{"compound": "Y2Sc4SiS5", "space_group": "C2/m", "method": "DFT-PBEsol", "calculated energy gap [eV]": 0.00}
{"compound": "CsAl2I6F", "space_group": "Pa-3", "method": "DFT (r2SCAN)", "formation energy per atom [eV/atom]": -1.41}
{"compound": "Y6Sc7Te14", "space_group": "R-3", "system": "(3-1-24) surface plane", "method": "DFT (r2SCAN)", "surface energy [J m-2]": 0.42}
{"compound": "CoWTe4", "space_group": "P63/mmc", "method": "r²SCAN+rVV10", "G [GPa]": 27, "elastic modulus [GPa]": 67}